Simulation summary

| Compound | Symmetry | Case | Method | Remark | Result |
|---|---|---|---|---|---|
| ScVO4 | Cmcm | Hf_{V}, on 1 of 6 sublattice sites | r2SCAN+rVV10 | - | total magnetic moment per cell 1 μ_B; highest spin moment of any atom 0.327 μ_B |
| ZrTiGe2O8 | Cm | neutral Ge vacancy (6-fold site), 36-atom cell | LDA+U | - | total magnetic moment per cell 4 μ_B; highest spin moment of any atom 1.012 μ_B |
| Ba2V3O9 | P2_1 | Cl_{O} (site 9 of 9), on 1 of 18 sublattice sites | r²SCAN | - | total magnetic moment per cell 3 μ_B; highest spin moment of any atom 1.455 μ_B |
| In2PSb | P3m1 | neutral In vacancy (site 5 of 6), 36-atom cell | BEEF-vdW | doubtful | total magnetic moment per cell 0.008 μ_B; highest spin moment of any atom 0.000 μ_B |
| Al5PAsSb3 | R3m | Ge substituting for Al (next to 3 P and 1 Sb), 1 in 20 | r2SCAN+rVV10 | doubtful: the moment doesn't fit the electron count, so bands are partly filled on this k-mesh | total magnetic moment per cell 0.556 μ_B; highest spin moment of any atom 0.092 μ_B |
| Al2O3 | Pbcn | H substituting for O (site 1 of 2), 1 in 24 | r²SCAN | - | total magnetic moment per cell 1 μ_B; highest spin moment of any atom 0.068 μ_B |
| hexagonal perovskite Ba5Ta4O15 | - | Sn_{Ta} (3-fold site), on 1 of 4 sublattice sites | PBEsol+SOC | - | total magnetic moment per cell 1.001 μ_B; highest spin moment of any atom 0.277 μ_B; maximum on-site orbital magnetic moment (absolute value) 0.006 μ_B |
| InCrS3 | - | Sb_{S} (next to 1 Cr and 2 In) in a sheet, on 1 of 12 sublattice sites | LDA+U | doubtful: the moment doesn't fit the electron count, so bands are partly filled on this k-mesh | total magnetic moment per cell 12.33 μ_B; highest spin moment of any atom 3.180 μ_B |